tetragonal rutile tin(IV) oxide, Au$_{Sn}$ center, charge -1, spin 1, about D2h symmetry, nucleus: Sn with 6 O at 2.02 to 2.08 Å, 3.73 Å from the atom with the most spin, mean of 4 alike / PBEsol on HSE06 geometries (remark: the ground state is unsure) / local spin population from Voronoi analysis: 0.007 electrons
monoclinic ZrO2 (P21/c), Cl on O's site next to Mg on Zr's site, charge 0, spin 1/2, on the O site with 3 Zr at a mean 2.09 Å, about C1 symmetry, nucleus: Zr with 7 O at 2.09 to 2.21 Å and 1 Cl at 3.26 Å, 2.14 Å from the atom with the most spin / hybrid DFT (HSE06) (remark: this charge is never the stable one) / C$_{Q}$(⁹¹Zr): -35.5 MHz / electric field gradient asymmetry parameter: 0.02 / local spin population from Voronoi analysis: -0.013 electrons / integrated s spin density inside the atomic PAW sphere: -0.002 electrons / p contribution to the site's PAW-sphere spin magnetisation: -0.001 electrons / atomic d spin population ρ$_{d}$ (PAW sphere): -0.010 electrons
reaction Mo(CH3C(CH2)(CH3)N)((CH3)3CN)(N(CH3)2)2* → Mo((CH3)3CN)(N(CH3)2)2* + CH3C(CH2)(CH3)N* on Mo/N-terminated β-Mo2N(001) / harmonic transition-state theory on RPBE//rev-vdW-DF2 / log10(k$_{f}$/s⁻¹) at 200 °C: 1.2 / log10(k$_{f}$/s⁻¹) at 300 °C: 3.2 / log10(k$_{f}$/s⁻¹) at 400 °C: 4.7 / log10 of the reverse rate coefficient in s⁻¹ per surface site at 300 °C, for unit coverages of the reacting species: 0.0
CH$_{2}$OH adsorbate on the Ir(111) slab with a pre-existing adlayer of 1.9 Cp rings/nm², 1.61 nm² cell / RPBE//rev-vdW-DF2 (remark: the same calculation in rev-vdW-DF2 missed its lab check on clean surfaces; the layer has a lower arrangement that the search missed; the clean surface's cell may differ in width) / adsorption energy difference from the bare surface (positive if weaker): 0.25 eV
F-terminated Ge(110) (one F per surface Ge atom), etch step (*Ge)(*GeF)2GeF + HF(g) → (*GeF)2GeF2 + *GeH (HF breaking the Ge-Ge back bond), 1.36 nm² cell / rev-vdW-DF2//r2SCAN+rVV10 (remark: not checked against measurements) / initial-state adsorption energy E$_{ad}$ (negative for binding): -0.30 eV / reaction energy ΔE$_{r}$ (product relative to isolated reactants): -0.03 eV
anatase TiO2 with 1 Lu for Ti and 1 Ta for Ti in 16 formula units, lowest arrangement found, stress-free, space group Pm, the ideal anatase cell's axes a ≤ b / DFT (PBEsol) (remark: not checked against measurements) / cell parameter a: 3.792 angstrom / unit cell parameter b: 3.802 angstrom / c-axis lattice constant: 9.695 angstrom / volume per formula unit: 34.95 Å^3 / largest deviation of α, β or γ from 90°: 0.1 degrees
zinc blende aluminium antimonide, K$_{Al}$ center / r2SCAN+rVV10 with HSE06 band edges + a polaron self-interaction correction (remark: spin-orbit coupling matters here, and is left out; may be too deep; a charge may not be stable) / (-/2-) level relative to the valence band maximum: 1.06 eV / (-/2-) level's depth below the conduction band minimum: 0.70 eV
elementary step CH$_{3}$CH$_{2}$OH* → CH$_{3}$CHOH* + H* on PF$_{3}$-covered Ru(0001) with 2.9 preadsorbed PF$_{3}$ per nm², 1.02 nm² cell / harmonic transition-state theory on r2SCAN+rVV10//rev-vdW-DF2 (remark: the same calculation in rev-vdW-DF2 missed its lab check on clean surfaces' barriers; any barrier to entering the layer is left out) / log10(reaction probability per collision from the gas) at 300 °C, site blocking by the layer ignored: -0.1
gaseous AuMe3(PMe3), name: trimethyl(trimethylphosphine)gold / CCSD(T)//ωB97X-D3(BJ) (remark: not checked against measurements) / vertical IP: 8.00 eV / adiabatic ionization potential: 7.53 eV
IGZO (ZnInGaO$_{4}$) (R3m), Gd$_{Zn}$ center, ordered model, charge +1, no free-carrier scattering, 1e20 defects/cm³, averaged over directions / r2SCAN + T-matrix and Boltzmann transport (remark: this method missed its lab check on dopants that give free carriers; the defect's scattering is probably a little low; the real, disordered material conducts heat much less well) / lattice thermal conductivity κ$_{L}$ at room temperature including only the force-constant perturbation of the defect: 19.1 W/mK
amorphous indium gallium zinc oxide with an atomic ratio of In:Ga:Zn = 2:3:1, Ga atom (bonded to 5 O at 1.87 to 2.15 Å), defect-free, quenched sample 7 / HSE06 on r2SCAN geometries (remark: such values missed their lab check; a learned potential made the glass) / nuclear quadrupole coupling constant C_Q of ⁷¹Ga: 30.8 MHz
AlH(CH$_{3}$)$_{2}$ surface species on a NiAl(100) slab with aluminum termination / optB88-vdW//rev-vdW-DF2 (remark: the same calculation in rev-vdW-DF2 missed its lab check; some starts fell apart, so it may be short-lived) / adsorption energy, with more negative values meaning stronger binding: -2.15 eV / formation energy (reference species: Al(s), CH$_{4}$(g), H$_{2}$(g)): -0.54 eV
zinc blende gallium monophosphide (F$\bar{4}$3m), (Zn$_{Ga}$ + Zn$_{Ga}$) complex, charge -1, spin 1/2, about C2v symmetry, nucleus: P with 4 Ga at 2.36 to 2.38 Å, 7.7 Å from the atom with the most spin, mean of 2 alike / PBEsol on HSE06 geometries (remark: probably depends on the cell's size; the isotropic part lacks core polarization; in a test radical the isotropic part was over 25% off the all-electron value) / ³¹P isotropic hyperfine interaction a$_{iso}$: 9.16 MHz / axial hyperfine parameter b of phosphorus-31 (with A∥ = a + 2b): 10.1 MHz
C substituting for O, with F added, near the a-HfO$_{2}$/a-InGaZnO$_{4}$ interface, 0.9 Å into the amorphous InGaZnO4 from interface 1 / TASK (remark: one site in one model; shallow levels aren't counted; includes a wider rearrangement of the stack) / equilibrium charge state for E$_{F}$ = E$_{VBM}$ of a-InGaZnO$_{4}$: 5 e / defect charge state with the Fermi level at the conduction band edge of amorphous InGaZnO$_{4}$: 3 e
cubic Sc2O3 (Ia-3), Al on Sc's site next to a vacancy of O, in its lowest form at each charge / DD-r2SCAN (remark: not checked against measurements) / algebraically smallest eigenvalue of P$_{ij}$, the elastic dipole tensor, in the +2 charge state with E$_{F}$ at the valence-band edge (positive if the crystal expands): -11.3 eV / intermediate principal double-force moment of the defect (elastic dipole, positive = expansive), charge +2, Fermi level at the top of the valence band: -6.9 eV / elastic dipole tensor, max. principal value (q = +2, E$_{F}$ at VBM, > 0 for expansion): -0.7 eV
W(CO)$_{6}$ adsorbate on the (010) face of fluorinated β-Ga$_{2}$O$_{3}$, 2.9 terminal F/nm² and 8.7 bridging F/nm², coverage 0.73 per nm², intact / RPBE-D3//r2SCAN+rVV10 (remark: not checked against measurements; the surface is metastable, as it has a lower form) / E$_{ad}$ (negative values indicate attraction to the surface): -0.54 eV
amorphous Ga-Zn oxide (Ga:Zn = 1:5), O atom (bonded to 4 Zn; 3.88 Å from the defect) at interstitial H (charge +1; as a hydroxyl; nearest metals Zn at 2.5 Å, Ga at 2.5 Å, Zn at 2.5 Å, Zn at 2.6 Å and Zn at 2.7 Å) / DFT (r2SCAN) (remark: such values missed their lab check; a learned potential made the glass) / C_Q(¹⁷O): -1.66 MHz / quadrupolar asymmetry parameter η$_{Q}$: 0.03
wurtzite aluminium nitride, Ta$_{Al}$ center, charge +1, spin 1/2, about Cs symmetry, nucleus: Al with 4 N at 1.86 to 1.90 Å, 3.2 Å from the atom with the most spin, mean of 2 alike / PBEsol on HSE06 geometries (remark: the isotropic part lacks core polarization) / isotropic ²⁷Al HFCC: 24.0 MHz / axial part b of the aluminum-27 hyperfine interaction (A∥ = A$_{iso}$ + 2b): 1.73 MHz
Al$_{4}$Sb$_{3}$As (P$\bar{4}$3m), Ir$_{Al}$ center, an ordered alloy / r2SCAN+rVV10 with HSE06 band edges (remark: spin-orbit coupling matters here, and is left out; less sure for a partly filled d or f shell; a charge may not be stable; a lower state may be missing) / (2+/+) level relative to the valence band maximum: 0.12 eV / (2+/+) level's depth below the conduction band minimum: 1.30 eV
CuCl + CH$_{3}$CH$_{2}$OH → Cu(CH$_{3}$CH$_{2}$O) + HCl (gas-phase protonolysis) / collision-limit rate theory on CCSD(T)//ωB97X-D3(BJ) (remark: the same calculation in ωB97M-V missed its lab check on rates; no saddle was found, and the real rate may be far lower; the pair may be trapped as a complex) / log10 of an upper limit on the rate constant (cm³ molecule⁻¹ s⁻¹) at 100 °C in the high-pressure limit: -25.9 / log10 of an upper limit on the rate constant (cm³ molecule⁻¹ s⁻¹) at 200 °C in the high-pressure limit: -22.4 / log10 of an upper limit on the rate constant (cm³ molecule⁻¹ s⁻¹) at 300 °C in the high-pressure limit: -20.1 / log10 of an upper limit on the rate constant (cm³ molecule⁻¹ s⁻¹) at 400 °C in the high-pressure limit: -18.5
elemental tantalum (Ta) (P4$_{2}$/mnm), Li$_{i}$ diffusion / DFT (r2SCAN) / net atomic charge of Li from Bader analysis, lowest-energy state: 0.76 e / Li magnetic moment in the lowest-energy configuration: 0 Bohr magnetons / ground-state relaxation volume: 10.5 Å^3 / d$_{min}$(Li-Ta) in the lowest-energy configuration: 2.25 angstrom
copper (Cu) (Fm$\bar{3}$m), tantalum atoms randomly occupying copper lattice sites, 12.0 per 100 lattice sites / DFT (PBEsol) / typical nearest-neighbour Ta–Ta separation: 2.70 angstrom / typical distance d(Ta–Cu) to the closest Cu atom: 2.58 angstrom / typical nearest-neighbour Cu–Cu separation: 2.49 angstrom
O vacancy with added H near the interface of SiO$_{2}$ on the polar faces of GaN, 2.5 Å into the amorphous SiO2 from interface 1, the Ga face, (0001), of GaN against SiO2 / HISS (remark: one site in one model; the passivant doesn't stay bonded at the defect; the same calculation in HSE06 missed its lab check) / ε(+1/-1) − E$_{VBM}$, GaN: 3.01 eV
wurtzite GaN with Zn on 25% of the cation sites and Ge on 25% of the cation sites, stress-free, one quasi-random Ga24Zn12Ge12N48 cell, lowest unconstrained path found for polarization reversal in 48 formula units / DFT (LDA) (remark: not checked against measurements) / ferroelectric switching energy barrier: 115.2 meV per formula unit
monoclinic hafnium(IV) oxide (P2$_{1}$/c), (Al$_{Hf}$ + Nb$_{Hf}$) complex, charge -1, spin 1/2, about C1 symmetry, nucleus: Nb with 7 O at 2.02 to 2.25 Å, part of the defect and with the most spin / DD-PBE0 on HSE06 geometries (remark: transition-metal guests' couplings missed their lab check; much of the isotropic part may be the PAW potential's error; the PAW potential put a test molecule's isotropic part far off; the orbital term is left out, and may be large) / isotropic HFCC of niobium-93: -244 MHz
MoS$_{2}$, 6 layers, stacking sequence AbA/BcB/CaC/AbA/CaC/AbA, sites lettered from the bottom, anions in capitals / rev-vdW-DF2 with spin-orbit coupling (remark: not checked against measurements) / layer-projected weight of the valence band maximum (VBM) on layer 6 from the bottom: 6 % / E$_{CBM}$(0.56 Γ→K) − E$_{vac}$ (top side): -4.694 eV / projected weight of the lowest-energy conduction band state on layer 1 from the bottom: 27 % / projected weight of the lowest-energy conduction band state on layer 2 from the bottom: 37 % / projected weight of the lowest-energy conduction band state on layer 3 from the bottom: 22 % / projected weight of the lowest-energy conduction band state on layer 4 from the bottom: 8 %
amorphous indium gallium zinc oxide with an atomic ratio of In:Ga:Zn = 2:1:2, O atom (bonded to 2 In and 1 Ga; 3.09 Å from the defect) at an O vacancy (charge +2; the missing O was bonded to 1 In, 1 Ga and 1 Zn; nearest metals Zn at 2.7 Å, Zn at 2.7 Å, Ga at 2.8 Å, In at 3.1 Å and Ga at 3.6 Å) / LAK on r2SCAN geometries (remark: such values missed their lab check; a learned potential made the glass; includes a lasting rearrangement of the glass; the sign means little, as η is near 1) / C_Q(¹⁷O): -5.51 MHz
4H-SiC (P63mc), Al on Si's site next to F on C's site, 4H polytype, charge +1, spin 1/2, on the hexagonal site of Si and the quasi-cubic site of C, about Cs symmetry, nucleus: C with 4 Si at 1.83 to 1.90 Å, 1.83 Å from the atom with the most spin, mean of 2 alike / PBEsol on HSE06 geometries (remark: this charge is never the stable one) / A$_{iso}$(¹³C): 4.55 MHz / dipolar part of the ¹³C hyperfine interaction, (A∥ − A$_{iso}$)/2: 2.52 MHz / local spin population from Voronoi analysis: 0.029 electrons
Pt in place of one Mo atom 1.7 Å below the Si-terminated hexagonal MoSi2(10-11) surface / RPBE on rescaled rev-vdW-DF2 geometries (remark: the same calculation in rev-vdW-DF2 missed its lab check on pure metals) / energy to replace one molybdenum atom with platinum using the elemental solids as reservoirs: 0.38 eV / energy change on moving the impurity to this site from an equivalent site 4.6 Å below the surface: -0.83 eV
h-boron nitride (P6$_{3}$/mmc), (C$_{B}$ + V$_{B}$) complex, at the measured lattice, charge -1, spin 1/2, about Cs symmetry, nucleus: C with 3 N at 1.27 to 1.42 Å, part of the defect, 3.0 Å from the atom with the most spin / r2SCAN on HSE06 geometries (remark: in a test radical the isotropic part was over 25% off the all-electron value) / A$_{iso}$(¹³C): -1.01 MHz / dipolar part of the ¹³C hyperfine interaction, (A∥ − A$_{iso}$)/2: 0.55 MHz
vanadium aluminium carbide (V$_{2}$AlC) (P6$_{3}$/mmc), Rh$_{i}$ center / DFT (r2SCAN) (remark: not checked against measurements) / Rh defect formation energy (reference: elemental bulk Rh): 2.07 eV
H_i in a-In-Sb-O (In:Sb = 5:1), mean over sites / r2SCAN + transition-state theory (remark: a learned potential made the glass; not checked against measurements) / log10 proton-transfer rate constant (s⁻¹) at 100 °C, O–H···O → O···H–O, lowest-barrier hop, q = +1: 5.3 / log10 proton-transfer rate constant (s⁻¹) at 250 °C, O–H···O → O···H–O, lowest-barrier hop, q = +1: 7.4 / log10 proton-transfer rate constant (s⁻¹) at 400 °C, O–H···O → O···H–O, lowest-barrier hop, q = +1: 8.6